Within HSE, Li2AuAs (space group Cmcm) is found to have a calculated band gap in the presence of spin-orbit coupling of 0.00 eV. Na3Au(S2O3)2·2H2O (space group P21/c) was studied in r2SCAN shifted to the HSE06 gap, where its refractive index extrapolated to infinite wavelength equals 1.77, its high-frequency dielectric constant equals 3.12, its n at 589 nm equals 1.81, its birefringence in the long-wavelength limit equals 0.108, its optical birefringence at 589 nm equals 0.122 and its νd equals 28. LiCePa2Se4 (space group P2/m) was studied in r²SCAN, where its total magnetic moment per atom equals 0.35 Bohr magnetons per atom. MgCuGa2 (space group Cmcm) was studied in r²SCAN, where its real permittivity ε′ at 633 nm equals -4.9 and its dielectric loss factor ε″ at 633 nm wavelength equals 33. Within r²SCAN, ZrFeCoGe2 (space group I-4m2) is found to have a bulk modulus of 147 GPa. Within r2SCAN + spin-orbit coupling, NaCaYCdF8 (space group I-4m2) is found to have a VB spin splitting of 0.00 meV and a spin-splitting energy ΔE (CB) of 0.00 meV. Within r2SCAN+rVV10, YZrBi (space group P4/nmm) (remark: metallic, and in good metals electrons carry most of the heat) is found to have a B/G ratio of 2.09, a longitudinal sound velocity of 4.02 km s⁻¹, a transverse sound velocity of 2.17 km s⁻¹, a Debye sound velocity vD of 2.42 km s⁻¹, a T_Debye of 242 K and a minimal lattice thermal conductivity (k_min) of 0.53 W/(m K). Within r²SCAN, Pd12Cu6Ge (space group R-3) is found to have a Pd 4d contribution to N(EF) in states per eV per Pd atom of 0.74, a Cu 3d contribution to N(EF) in states per eV per Cu atom of 0.17, a Ge 4s contribution to N(EF) in states per eV per Ge atom of 0.10 and a Ge 4p contribution to N(EF) in states per eV per Ge atom of 0.35.